Computed values

Crystal & Space group & Functional & Remark & Energy of mixing from K2SeBr3Cl3 and Rb2SeBr3Cl3 in the R-3m structure [meV/atom] \\
\hline
KRbSeBr$_{3}$Cl$_{3}$ & R3m, #160 & r²SCAN+rVV10 & doubtful: it includes the strain energy of another functional's geometry & 0.751 \\